DFT results

1. monoclinic BaTi6O13 (barium hexatitanate) (C2/m): r²SCANh ΔHf -3.35 eV per atom
2. monoclinic CaTeO3 (calcium tellurite) (P2_1), temperature: 300: DFT-HSE06 BTE-predicted c-direction phonon thermal conductivity κph at 300 K in HSE06 1.13 W/m-K